First-principles data

Formula; Symmetry; System; Method; Remark; Result
bimolecular oxidative-addition reaction between Pt(CH₃)₂(CO)₂(g) and SiH₄(g) producing PtH(SiH₃)(CH₃)₂(CO)₂(g); -; -; PW6B95-D3(BJ)//ωB97X-D3(BJ); the same calculation in ωB97M-V missed its lab check on activation energies; Δ‡H at 298 K (singlet PES, referenced to separated reactants) 89.2 kJ/mol
a-InGaZnO₄ at a low density of 5.24 g/cm³; -; "O atom (bonded to 1 In and 2 Ga; 3.64 Å from the defect) at interstitial H (charge -1; as a hydroxyl; nearest metals In at 2.4 Å, In at 2.5 Å, Zn at 2.6 Å, Zn at 2.8 Å and Ga at 3.1 Å)"; r²SCAN; "such values missed their lab check; a learned potential made the glass; metals trap two of the electrons, and in HSE06 such forms are almost never as stable as charge +1; includes a lasting rearrangement of the glass"; "¹⁷O NMR quadrupolar coupling parameter C_Q 5.54 MHz; asymmetry parameter η of the electric field gradient tensor 0.56"
α-quartz SiO₂; -; nearest-neighbor Cuᵢ–C_Si pair, charge 0, spin 1/2, about C2 symmetry, nucleus: O with 1 Si at 1.58 Å and 1 Cu at 1.78 Å, 1.78 Å from the atom with the most spin, mean of 2 alike; r2SCAN on HSE06 geometries; in a test radical the isotropic part was over 25% off the all-electron value; "isotropic ¹⁷O HFCC -31.4 MHz; anisotropic part b of the ¹⁷O hyperfine interaction (A∥ = a_iso + 2b) -15.4 MHz"
Ru(PhEt)(chd) adsorbed on Ru(10-15); -; PhEt: ethylbenzene, chd: 1,3-cyclohexadiene; detailed balance with unit sticking on r2SCAN+rVV10//rev-vdW-DF2; "the same calculation in rev-vdW-DF2 missed its lab check on binding energies; a bond is so stretched that an adsorbate may be little more than its pieces; some starts fell apart, so it may be short-lived"; "desorption rate constant at 200 °C, log10(k/s⁻¹) -47.9; desorption rate constant at 300 °C, log10(k/s⁻¹) -36.2; desorption rate constant at 400 °C, log10(k/s⁻¹) -28.1"
cyclo[CH(SiCl2)CHCHCHCH] adsorbed on Si-terminated Mo3Si(110); -; -; optB88-vdW//rev-vdW-DF2; the same calculation in rev-vdW-DF2 missed its lab check; formation energy w.r.t. HCl(g) + SiH₄(g) + CH₄(g) + H₂(g) 2.14 eV
ZrO₂; Pca2₁; K_Zr, Δμ_i = 0 for all elements, relative to the elemental phases; HSE06; "a hybrid suits this metal reservoir poorly; not checked against measurements"; "defect formation energy with E_F halfway between the VBM and CBM 8.53 eV; stable charge state q at midgap E_F -3 e; formation energy at the VBM for charge state 0 12.46 eV; formation energy at the VBM for charge state -1 13.54 eV; formation energy at the VBM for charge state -3 16.82 eV"
extra calcium atom in sp² amorphous BN; -; charge state q = 0, lowest-energy site per supercell, averaged over supercells; r²SCAN; "the glass is a bond-switching model; the guest binds to a flaw of the glass in some cells"; "q_Bader(Ca) 1.57 e; M_tot 0 Bohr magnetons"
Si₂N₂O; Cmc2₁; nearest-neighbor Vac_N–Al_Si pair, charge +1, spin 1/2, about C1 symmetry, nucleus: O with 2 Si at 1.59 to 1.66 Å, 1.59 Å from the atom with the most spin; r2SCAN on HSE06 geometries; "this charge is never the stable one; not fully relaxed"; "¹⁷O quadrupolar coupling constant C_Q -5.39 MHz; Voronoi atomic spin population ρ 0.044 electrons"
gas-phase reaction PH2(NEtMe) → PH + HNEtMe; -; -; PBE0-D3(BJ); not checked against measurements; "heat of reaction at 298 K (ΔH, negative if exothermic) 204.6 kJ/mol; reaction entropy change at 298 K, 1 bar 155 J/(mol K)"
amorphous In-Ga oxide (In:Ga = 3:1); -; "Ga atom (with a share of the trapped electrons; neighbours O at 1.86, 1.88 and 1.89 Å; nearest metal In at 2.74 Å; 1.31 Å from the defect) at an O vacancy holding one H (charge -1; as H on metal; the missing O was bonded to 3 In and 1 Ga; nearest metals Ga at 1.3 Å, In at 1.7 Å, In at 2.6 Å, In at 2.6 Å and In at 3.7 Å)"; HSE06 on r2SCAN geometries; "such values missed their lab check; a learned potential made the glass; metals trap two of the electrons, and in HSE06 such forms are almost never as stable as charge +1"; "⁷¹Ga quadrupolar coupling constant C_Q 36.4 MHz; asymmetry parameter η of the electric field gradient tensor 0.34"
interstitial O₂ in an amorphous In–Ga–Zn oxide with atomic ratio In:Ga:Zn = 2:1:1; -; -; HSE06 (relaxed in HSE06); "a learned potential made the glass; not checked against measurements, and a related check on crystals missed"; standard deviation over sites beside voids of the effective correlation energy U 0.43 eV
H₃O⁺-mediated Si–C bond hydrolysis in Si(OSiH₃)₃–CH₃ (low-k SiCOH cluster model) in aqueous solution; -; adduct-free direct pathway, 1 M etchant, 3 added explicit waters; ωB97M-V/C-PCM//B3LYP-D4; "this method missed its lab check; the change with temperature is unreliable; probably too high, as the hydronium must stay beside the bond"; "log10(k_Eyring/s⁻¹) per bond at 80 °C with 1 mol/L etchant -18.0; log10(k_Eyring/s⁻¹) per bond at 160 °C with 1 mol/L etchant -14.0"
amorphous mixed oxide of indium, gallium and zinc in the atomic proportions 1:1:2; -; "O atom (bonded to 1 Ga and 2 Zn; 3.03 Å from the defect) at interstitial H (charge +1; as a hydroxyl; nearest metals Zn at 2.4 Å, Zn at 2.6 Å, Zn at 2.9 Å, In at 2.9 Å and In at 3.4 Å)"; r²SCAN; "such values missed their lab check; a learned potential made the glass"; "¹⁷O NMR quadrupolar coupling parameter C_Q 4.86 MHz; asymmetry parameter η of the electric field gradient tensor 0.35"
(Al, Ta) co-doped rutile TiO₂ with 1 Al and 1 Ta on Ti sites in 8 formula units; -; lowest-energy configuration found, (001) film under -2% biaxial strain, space group Cm; r2SCAN+rVV10; not checked against measurements; "VBM O fraction 0.99; titanium character of the conduction-band-edge states 0.88; oxygen character of the conduction-band-edge states 0.07; tantalum character of the conduction-band-edge states 0.05"
amorphous Si3N4; -; reaction Si-N + H2 → Si-H + H-N of one molecule with one Si-N bond, at one 1.75 Å bond picked as typical, with the attacked Si bonded to 4 N, and the leaving N to 3 Si at angles of 113° and 123° to the bond, before the molecule comes; r2SCAN+rVV10; a learned potential made the glass; "Bader charge on Si at the site of attack 3.08 e; leaving N Bader charge -2.32 e"
gas-phase ion-pair formation e⁻ + Si(nPr)(OMe) → Si(OMe)⁺ + nPr⁻ + e⁻; -; -; CCSD(T)//ωB97X-D3(BJ); not checked against measurements; 0 K thermochemical threshold energy 9.22 eV
polar orthorhombic (Pca21) ZrO2 with Y on 3.12% of the cation sites and Nb on 3.12% of the cation sites; -; stress-free, one quasi-random Zr30YNbO64 cell, uniform polarization reversal through the tetragonal structure; r2SCAN+rVV10; -; "transition-state cell volume normalised by the number of cation sites 34.08 Å^3; calculated bandgap (at the transition state) 3.76 eV"
OH-terminated amorphous HfO₂ (6.7 OH nm⁻²); -; reaction O-H* + AlMe3 → O-AlMe2* + CH4 (AlMe3 = trimethylaluminium), in-plane cell area 1.19 nm²; rev-vdW-DF2//r2SCAN+rVV10; "not checked against measurements; one patch of a glass that a learned potential made"; "reaction energy to the adsorbed products, relative to the separated reactants -3.13 eV; ΔE_r for non-interacting reactants going to non-interacting products -2.94 eV; by-product desorption energy 0.19 eV"
aqueous [TiO(C2O4)(OH)2]²⁻; -; "square pyramidal, singlet, ligand bound by 2 carboxyl O; ligand, in any protonation state: oxalate"; B3LYP-D4/C-PCM with 12 explicit outer waters; -; "d_av(Ti–O_carboxyl) 2.096 Å; average titanium–oxo bond length 1.691 Å; d_avg(Ti–OH) 1.901 Å; number of solute–outer water hydrogen bonds with the solute as donor 2; number of solute–outer water hydrogen bonds with the solute as acceptor 9"
thermal ALD of Ir on Ir(111) using sequential pulses of CpIr(CO)2, O₂ and CH₃OH; -; doses: 10 Pa for 2 s then 100 Pa for 10 s then 100 Pa for 10 s, with 5 s purges; a mean-field microkinetic model on RPBE//rev-vdW-DF2 (worse than guessing on published processes); "this model missed its lab check; the precursor already loosens a ligand as it lands; the model has no sink for the precursor's carbon, so any that stays limits growth; etching, with solid C favoured; that may be false, as this functional puts deposition too far uphill; etching may be this functional's error"; "net growth per cycle of iridium at a deposition temperature of 100 °C -40 atoms/nm²; net growth per cycle of iridium at a deposition temperature of 200 °C -1300 atoms/nm²; net growth per cycle of iridium at a deposition temperature of 300 °C -12000 atoms/nm²"
N dangling bond with three Ga back bonds close to the interface of Al₂SiO₅ on (0001) GaN; -; 1.1 Å into the GaN from interface 2, the N face, (000-1), of GaN against Al2SiO5, total charge +1, reaction: among the atoms of N-H + H on an anion, a step that breaks N-H, Al-O, O-H, O-Al, Al-O and Al-O and forms N-H, Al-O, O-Al, Al-O, O-Al and O-H; HSE06; "one path at one site in one model; an end point may not be fully relaxed; the path dips below its start; not checked against measurements"; energy of the initial configuration referenced to the lone neutral dangling bond, a free H₂ molecule and a hole at the GaN VBM -3.46 eV
3C-SiC; -; Pᵢ, +5 charge state, excluding phonon scattering by free carriers; PBEsol (partly with r2SCAN force constants) + T-matrix and Boltzmann transport; "the same calculation in r2SCAN missed its lab check on dopants that give free carriers; the defect's scattering is probably a little low; may not be converged in the phonon mesh"; "phononic thermal conductivity at 300 K with 1 × 10¹⁷ defects per cubic centimeter 479 W/mK; κ_L at 300 K with 1 × 10¹⁸ defects/cm³ 450 W/mK; 300 K lattice thermal conductivity at a defect density of 1E19 cm-3 334 W/mK; lattice thermal conductivity at 300 K for a defect concentration of 1 × 10²⁰ cm⁻³ 158 W/mK"
the reaction MoO2F2* → MoO2F* + F* on Mo(110) precovered with 10.7 H per nm²; -; 1.12 nm² cell; rev-vdW-DF2; -; "TS Mo···F distance (bond cleavage) 2.56 Å; magnitude of the imaginary vibrational wavenumber at the saddle point, slab kept rigid 52 cm⁻¹; net QTAIM charge on the adsorbate in the transition state -1.98 e; ZPE correction to E_a,fwd -0.03 eV"
coherent epitaxial Os film on Hf(0001); -; -; RPBE; "the same calculation in r2SCAN+rVV10 missed its lab check on wetting; the slab's magnetism may be an artefact"; "formation energy per atom of monolayer 1 relative to the unstrained bulk metal (negative = wetting) 0.55 eV; energy per atom to add ML 2, referenced to strain-free bulk metal 1.85 eV; energy per atom to add ML 3, referenced to strain-free bulk metal 0.96 eV; surface energy change Δγ at 1 ML, with the film metal referenced to its bulk 0.97 J m-2; mean adatom binding energy in the first ML, gas-phase atom reference (positive = bound) 7.05 eV; E_buried − E_overlayer per film atom, for the first monolayer under the top substrate layer -0.53 eV"
reaction Ta((CH3)3CN)(N(CH3)2)3* → Ta(CH3C(CH2)(CH3)N)(N(CH3)2)3* + H* on Al-terminated Al3Ta(110); -; -; optB88-vdW//rev-vdW-DF2; this method puts whole depositions too far uphill; reaction energy for separately adsorbed reactants and products 0.14 eV
gaseous Mo(NtBu)(NMe2)⁺; -; triplet, cation of: (tert-butylimido)(dimethylamido)molybdenum; ωB97X-D3(BJ); a ground state's spin is unsure; "min. Mo-N distance (centre to ligand) 1.686 Å; center-to-ligand d_max(Mo–N) 1.891 Å; nitrogen–molybdenum–nitrogen angle 110 degrees"
MoSi₂; I4/mmm; free-standing (001) slab, 0.78 nm thick,, atomic layers: 6, termination: Si on Mo (both surfaces), as-cut outer layer spacing: 1.29 Å, adsorbate: O (ordered, top surface, 9.7 atoms/nm²), temperature: 300 K, current direction: [010], projection: atomic spheres; r²SCAN; partly reconstructed from the ideal cut; "fraction of the ballistic conductance carried by the adsorbed O atoms 3.4 %; layer-resolved ballistic conductance fraction (layer 1 from the top, Si plane) 1.3 %; layer-resolved ballistic conductance fraction (layer 2 from the top, Mo plane) 32.0 %; layer-resolved ballistic conductance fraction (layer 3 from the top, Si plane) 1.3 %; layer-resolved ballistic conductance fraction (layer 4 from the top, Si plane) 1.1 %; layer-resolved ballistic conductance fraction (layer 5 from the top, Mo plane) 47.2 %"
gas-phase dissociative ionization e⁻ + Hf(vinyl)Cl3 → Hf(vinyl)Cl2⁺ + Cl + 2 e⁻; -; -; B2GP-PLYP-D3(BJ)//ωB97X-D3(BJ); not checked against measurements; 0 K thermochemical threshold energy 12.20 eV
O vacancy near the interface of HfO₂ on SiO₂ on Si(110); -; 0.6 Å into the amorphous SiO2 from interface 2, the first interface of SiO2 with HfO2, at a site bonded to 2 Hf + 1 Si; TASK; "one site in one model; shallow levels aren't counted"; "energetically favored charge state with E_F at the VBM of silicon 2 e; stable charge state at the Si CBM 0.00 e"
Ge(100)-(2×1), with one Cl on each dimer atom; -; etch step (*Ge)2(*GeCl)GeCl + NH3(g) → (*Ge)2(*GeCl)Ge(NH2) + HCl(g) (NH3 replacing Cl), 1.28 nm² cell; transition-state theory on HSE06-D3(BJ)//r2SCAN+rVV10; "r2SCAN+rVV10 missed its lab check on barriers; the products lie above the transition state; the saddle may be that of another motion"; "log10 of the reaction rate per free site in s⁻¹ from the gas phase at 1 Torr and 25 °C -5.3; log10 of the reaction rate per free site in s⁻¹ from the gas phase at 1 Torr and 250 °C -2.3; log10 of the reaction rate per free site in s⁻¹ from the gas phase at 1 Torr and 600 °C -0.6; log10(k/s⁻¹) for barrier crossing from the adsorbed state at 25 °C 0.2; log10(k/s⁻¹) for barrier crossing from the adsorbed state at 250 °C 5.3; log10(k/s⁻¹) for barrier crossing from the adsorbed state at 600 °C 8.0"
cluster of 5 Ag atoms on Ta(110); -; most favorable lying-down configuration; r2SCAN+rVV10; -; "shortest Ag-Ag distance in the cluster 2.87 Å; shortest bond length to surface Ta 2.76 Å; net atomic charge summed over the cluster, Bader method -2.01 e; net spin magnetization of the cluster by Hirshfeld partitioning 0.0 Bohr magnetons; cluster adhesion energy referenced to the unrelaxed gas-phase cluster in its supported shape (positive means bound) 12.81 eV"
O-deficient Al-doped monoclinic ZrO₂ (P21/c), 6.25% of cations replaced by Al, 1.56% of O sites vacant to balance the dopant and 3.12% more vacant and uncompensated; -; cell and ions relaxed to zero stress, single Zr₃₀Al₂O₆₁ SQS cell; HSE06; not checked against measurements; "mean static dielectric constant at fixed strain 18.6; mean high-frequency relative permittivity 4.80; minimum principal value of the static relative permittivity tensor at fixed strain 15.7; intermediate principal component of the static permittivity tensor (clamped) 19.1; largest principal static ε_r at constant strain 21.0"